Calculated properties

At the RPBE level, a Ta adatom on Ir(111) (remark: the same calculation in r2SCAN+rVV10 missed its lab check on barriers) shows an adatom migration barrier for hopping in the most favourable direction of 0.556 eV.

According to GGA-PBEsol, a single Ru adatom on Ru(0001) with a quarter monolayer of O (remark: not checked against measurements; the adatom is metastable, as it's lower once it enters or rearranges the surface; the added element's arrangement is assumed) has an adatom migration barrier for hopping in the most favourable direction of 0.773 eV.

According to RPBE, a single Ru adatom on Cu(111) with 0.25 ML Bi substituted into the top layer (remark: not checked against measurements; the adatom is metastable, as it's lower once it enters or rearranges the surface; the saddle is unconfirmed; functionals disagree on its spin; the added element's arrangement is assumed) has an adatom migration barrier for hopping in the most favourable direction of 0.564 eV.

According to GGA-PBEsol, a single Ru adatom on one pseudomorphic layer of Nb grown on W(110) (remark: not checked against measurements; the added element's arrangement is assumed) has an adatom migration barrier for hopping in the most favourable direction of 0.636 eV.

According to r2SCAN+rVV10, a single Nb adatom on two layers of pseudomorphic Nb on Ta(110) (remark: not checked against measurements; functionals disagree on its spin; the added element's arrangement is assumed) has an adatom migration barrier for hopping in the most favourable direction of 0.237 eV.

At the r2SCAN+rVV10 level, one Au adatom on TiN(111) fully covered with NH at the bulk-continuation N sites (remark: this method missed its lab check on barriers; an idealized termination) shows an adatom migration barrier for hopping in the most favourable direction of 0.020 eV.

According to r2SCAN+rVV10, a single Ru adatom on one pseudomorphic layer of Ni grown on Co(0001) (remark: not checked against measurements; the added element's arrangement is assumed) has an adatom migration barrier for hopping in the most favourable direction of 0.122 eV.

According to r2SCAN+rVV10, an individual Mo ad-atom on Mo(110) whose topmost layer has one in four atoms replaced by Ir (remark: not checked against measurements; the added element's arrangement is assumed) has an adatom migration barrier for hopping in the most favourable direction of 1.102 eV and an energy barrier for the exchange mechanism with a surface atom of 1.787 eV.